First-principles data

We ran PBEsol on anatase TiO2 co-doped with 1 Al and 1 V on Ti sites per 16 formula units (lowest in energy of the arrangements tried, cell shape and volume relaxed, space group P1, parent anatase cell axes with a ≤ b) (remark: not checked against measurements; the cell is polar, so this may be a frozen ferroelectric's response; includes local shifts around the defects) and found that its ionic polarization from formal charges is 3.9 μC/cm².